Simulation summary

formula; system; method; remark; binding energy offset of the rhodium 3d5/2 photoemission peak from the substrate's own peak [eV]
bare Rh(111); "surface Rh atom (bonded to 9 Rh, and to 2 C of the adsorbate; 0.2 Å above the adsorbate-free surface's top heavy atom) beside intact adsorbed dicobalt hexacarbonyl tert-butylacetylene, coverage 1.01 per nm²"; PBEsol ΔSCF on r2SCAN+rVV10 geometries; "its lab check passed, but had no case like this; partly dissociated, with a bond stretched by over 18%; at best metastable, as a reacted form is lower"; -0.12